Formula & Space group & System & Theory & Remark & Work function [eV] & expt. \\
\hline
Hf3Zr2Mn & Cmmm & (100) surface, 4.9 Å film & TM & - & 3.79 & - \\
InZrSc$_2$ & - & film with its surfaces parallel to the (100) planes, about 13 Å thick ({110} on the underlying tetragonal axes), with Li for the outermost Sc & DFT (r2SCAN) & - & 3.26 & - \\
Ti3Pt2NiSi3 & Imm2 & (100) surface, 8.1 Å film & DFT-PBEsol & - & 4.17 & - \\
(110)-oriented cubic Al$_2$IrCr surface & Fm$\bar{3}$m, No. 225 & 4.2 Å film & DFT (LDA) & - & 4.66 & - \\
(100)-oriented tetragonal Ru$_2$CaC$_2$ surface & I4/mmm, No. 139 & 5.7 Å film & TM & - & 4.36 & - \\
(100)-oriented orthorhombic WTiSi surface & Pnma, No. 62 & 10.0 Å film & hybrid DFT (HSE06) & - & 3.21 & - \\
TaNb2Mo5 & I4/mmm & (100) surface, 11.2 Å film & DFT (LDA) & - & 4.37 & - \\
Ta2NbWC3 & R3m & (11-20) surface, 4.6 Å film & hybrid DFT (HSE06) & - & 3.99 & - \\
(101)-oriented tetragonal ZnTi$_5$Sb$_2$ surface & I4/mcm, No. 140 & 4.6 Å film & DFT-PBEsol & - & 3.91 & - \\
(100)-oriented tetragonal Cu$_2$PuSi$_2$ surface & I4/mmm, No. 139 & 5.9 Å film & hybrid DFT (HSE06) & not the ground state & 4.01 & - \\
(11$\bar{2}$0)-oriented trigonal ordered Hf$_{0.25}$Zr$_{0.75}$Sb$_{0.5}$P$_{0.5}$ surface & P3m1, No. 156 & 9.5 Å film & SG4 & - & 3.89 & - \\
NiV2Se4 & C2/m & (010) surface, 8.3 Å film & SG4 & - & 4.77 & - \\
Ni$_2$Co$_3$Fe$_2$ & - & film with its surfaces parallel to the (100) planes, about 8 Å thick (on the ordered crystal's own axes) & N12 & - & 3.89 & - \\
(001)-oriented monoclinic Nb$_2$O$_2$F$_3$ surface & C2/c, No. 15 & 13.4 Å film & DFT-PBEsol & - & 4.13 & - \\
(110)-oriented cubic RhNbTaTi surface & F$\bar{4}$3m, No. 216 & 8.9 Å film & DFT-PBEsol & - & 4.47 & - \\
PdSbF6 & Fm-3m & (001) surface, 12.5 Å film & DFT-PBEsol & - & 6.59 & - \\
Fe2Al & I41/amd & (110) surface, 7.6 Å film & HISS & - & 3.80 & - \\
(110)-oriented cubic HgTb surface & Pm$\bar{3}$m, No. 221 & 10.4 Å film & DFT-PBEsol & - & 3.39 & - \\
(100)-oriented tetragonal RhCaSb$_2$ surface & P4/nmm, No. 129 & 10.8 Å film & DFT (LDA) & - & 4.30 & - \\
(110)-oriented cubic Fe$_3$Ge surface & Fm$\bar{3}$m, No. 225 & 6.0 Å film & MGGAC & - & 4.67 & - \\
Rh$_8$W & - & film with its surfaces parallel to the (110) planes, about 11 Å thick ({100} on the underlying cubic axes), with Co for the outermost Rh & DFT-PBEsol & - & 4.47 & - \\
PdF3 & P321 & (10-10) surface, 15.6 Å film & DFT (r2SCAN) & - & 8.15 & - \\
ZrV3C4 & R-3m & (11-20) surface, 4.5 Å film & hybrid DFT (HSE06) & - & 4.06 & - \\
(11$\bar{2}$0)-oriented rhombohedral Al$_4$Co$_3$ surface & R3m, No. 160 & 5.4 Å film & HISS & doubtful & 4.18 & - \\
(100)-oriented tetragonal Cu$_2$YSi$_2$ surface & I4/mmm, No. 139 & 5.9 Å film & DFT (r2SCAN) & - & 4.23 & - \\
(010)-oriented monoclinic Ni$_6$PdCo$_3$ surface & P2$_1$/m, No. 11 & 7.0 Å film & N12 & - & 4.52 & - \\
(010)-oriented monoclinic Cu$_2$I$_3$ surface & Cc, No. 9 & 6.1 Å film & hybrid DFT (HSE06) & - & 6.50 & - \\
Y5AsSb4 & I4/mmm & (100) surface, 8.6 Å film & DFT-PBEsol & - & 3.94 & - \\
Ti$_5$O$_2$ & - & film with its surfaces parallel to the (001) planes, about 8 Å thick, with Zr for the outermost Ti & DFT (r2SCAN) & - & 2.98 & - \\
(010)-oriented orthorhombic Hf$_6$CN$_5$ surface & Cmmm, No. 65 & 20.4 Å film & r²SCAN+rVV10+SOC & - & 2.23 & - \\
hexagonal HfSi$_2$ (hafnium disilicide) & P6$_2$22, No. 180 & (11$\bar{2}$0) facet, 10.6 Å film & DFT (LDA) & - & 3.46 & HfSi2 (Cmcm): work function 4.51 eV (298 K) \\
Ir$_5$Mn & - & film with its surfaces parallel to the (010) planes, about 11 Å thick & DFT-PBEsol & - & 5.44 & - \\